Calculated properties

[r2SCAN+rVV10 and HSE06] MnP2S6 (C2): elastic constant (C44) = 6.3 GPa, elastic constant (C55) = 8.3 GPa, elastic constant (C66) = 34.3 GPa, elastic constant (C15) = -0.5 GPa, elastic constant (C25) = -0.8 GPa, elastic constant (C35) = -0.2 GPa
[r2SCAN meta-GGA] SrGa₂P₂ (R3̄m): highest polar longitudinal frequency = 345 cm-1
[r2SCAN meta-GGA] BaSi(BO3)2 (R-3), at 300 K: median speed (heat carriers along the worst direction) = 2.3 km/s, median lifetime (heat carriers along the worst direction) = 18 ps
[r2SCAN+rVV10] Cu₂HgSiTe₂Se₂ (C2), evaluated at temperature T = 300 K: median free path (heat carriers) = 60 nm, median speed (heat carriers) = 1.7 km/s, median lifetime (heat carriers) = 34 ps
[r2SCAN meta-GGA] KTe₃O₆F (R3̄): isochoric specific heat at 298 K = 0.416 J/(g K)
[HSE06+SOC] Cs₂Se₃ (Cmc2₁): undoped conductivity over relaxation time (900 K) = 0.00061 ×10¹⁸ per Ω m s
[r2SCAN meta-GGA] Ti3O3N2 (Cm), at 600 K: lattice thermal conductivity within one 100 nm grain (a) = 3.1 W/(m K), lattice thermal conductivity within one 100 nm grain (b) = 4.2 W/(m K), lattice thermal conductivity within one 100 nm grain (c) = 4.0 W/(m K)
[HSE06+SOC] Sr₃GaP₃ (Cmce), holes: highest power factor over relaxation time (with a coefficient of at least 100 microvolt per K, 300 K) = 7.5 ×10¹⁰ W/(m K² s)